Crystal, Theory, E_bind [eV], MW [V], log10 retention time (s), log10 of the erase time in seconds
"threefold vacancy beside Si in HfO2, 4 nm on 3 nm of SiO2", "VASP (HSE06 single points, Freysoldt)", 0.929, 4.76, 5.40, -1.03